Simulation summary

Calculations on the reaction [C2H3O2]* + Hf(MeCp)2Me(OMe) → Me* + [C2H3O2]Hf(MeCp)2(OMe) (Hf(MeCp)2Me(OMe) = methoxo(methyl)bis(methylcyclopentadienyl)hafnium) at a full inhibitor layer of acetic acid (bound by AcOH + OH* → C2H3O2* + H2O; 3.4 per nm²), less one molecule per cell, on amorphous SiO2 with 4.1 OH/nm² (supercell area of 1.45 nm²) with ωB97M-V//r2SCAN+rVV10 (remark: not checked against measurements; an unconfirmed saddle; one patch of a glass that a learned potential made; the slab has a lower form) yield an ETS − E(separated reactants) of 0.97 eV and an activation barrier from the adsorbed state of 2.12 eV.